First-principles data

Calculations on Ba4Mn2Nb2O11 in I4/mmm with r2SCAN+U yield a net magnetic moment of 0.00 μB per atom.

Calculations on Co6PtGe in Pmm2 with GGA-PBE yield a net magnetic moment of 1.18 μB per atom.

Calculations on SrRhPt in Imma with r²SCAN yield a net magnetic moment of 0.00 μB per atom.

Calculations on Rb2CuSb in C2/m with HSEsol yield a net magnetic moment of 0.00 μB per atom.

With GGA-PBE, we obtain for BPO4 in Pc a net magnetic moment of 0.00 μB per atom.

With r2SCAN+rVV10, we obtain for Zn2P2Se6 in R-3 a net magnetic moment of 0.00 μB per atom.

With r²SCAN, we obtain for KMn3O6 in Ama2 a net magnetic moment of 0.00 μB per atom.

Calculations on SrBe2(PO4)2 in P2_1/c with r²SCAN yield a net magnetic moment of 0.00 μB per atom.